tetragonal K2NaZnF6 (space group No. 87) / PBEsol / mean density of states in a window of roughly ±0.2 eV centred on E_F: 0.862 states/eV per atom / elastic stiffness coefficient c11: 67.39 GPa / elastic stiffness coefficient c12: 35.03 GPa / elastic stiffness coefficient c13: 30.05 GPa / elastic stiffness coefficient c33: 76.66 GPa / elastic stiffness coefficient c44: -0.92 GPa
tetragonal PdNi2Si2 (space group No. 139) / PBEsol / mean density of states in a window of roughly ±0.2 eV centred on E_F: 0.594 states/eV per atom
Zr5Ru4In (space group P4/mmm), +2.4% uniaxial strain along [100], other dimensions held / mBEEF (remark: doubtful) / mean density of states in a window of roughly ±0.2 eV centred on E_F: 0.333 states/eV per atom
Y3CuO (space group P4/mbm) / r2SCAN+D3(BJ) / mean density of states in a window of roughly ±0.2 eV centred on E_F: 0.700 states/eV per atom
monoclinic Al2Te3 (space group No. 15) / PBEsol / mean density of states in a window of roughly ±0.2 eV centred on E_F: 0.348 states/eV per atom
rhombohedral TiWCSi (space group No. 160), on the lattice of ZrWCSi / PBEsol / mean density of states in a window of roughly ±0.2 eV centred on E_F: 0.627 states/eV per atom / mean Fermi velocity ⟨v_F⟩: 3.404 10⁵ m/s
monoclinic Al2TaC2 (space group No. 15) / BEEF-vdW / mean density of states in a window of roughly ±0.2 eV centred on E_F: 0.258 states/eV per atom
1T-TaS2 (space group No. 164), +2% uniaxial strain along [11-20] / LAK / mean density of states in a window of roughly ±0.2 eV centred on E_F: 0.511 states/eV per atom / mean Fermi velocity ⟨v_F⟩: 5.345 10⁵ m/s
cubic V6RhPd (space group No. 200) / rev-vdW-DF2 / mean density of states in a window of roughly ±0.2 eV centred on E_F: 1.176 states/eV per atom
SrNiRuSn2 (space group P4/nmm) / PBEsol / mean density of states in a window of roughly ±0.2 eV centred on E_F: 0.649 states/eV per atom
tetragonal Ti2WGa2 (space group No. 127) / PBEsol / mean density of states in a window of roughly ±0.2 eV centred on E_F: 0.619 states/eV per atom
tetragonal TiNi6Sb (space group No. 123) / PBEsol / mean density of states in a window of roughly ±0.2 eV centred on E_F: 0.518 states/eV per atom
rhombohedral CoAu2AgIn2 (space group No. 160) / r2SCAN (remark: doubtful) / mean density of states in a window of roughly ±0.2 eV centred on E_F: 0.456 states/eV per atom / spin polarization P close to the Fermi level: -17.71 %
orthorhombic TaPtSi (space group No. 63) / MS-B86bl / mean density of states in a window of roughly ±0.2 eV centred on E_F: 0.544 states/eV per atom / ΔE relative to Pnma: 168.7 meV atom⁻¹
Ti2HfMoC4 (space group C2/m), +1.5% biaxial strain in the (001) plane, other dimensions held / HSE06 / mean density of states in a window of roughly ±0.2 eV centred on E_F: 0.272 states/eV per atom / E(ε) − E(0): 10.42 meV atom⁻¹ / mean biaxial stress (tension positive): 10.10 GPa
cubic CoAgAl2 (space group No. 225), at 10 GPa / PBEsol / mean density of states in a window of roughly ±0.2 eV centred on E_F: 0.530 states/eV per atom / mean Fermi velocity ⟨v_F⟩: 5.565 10⁵ m/s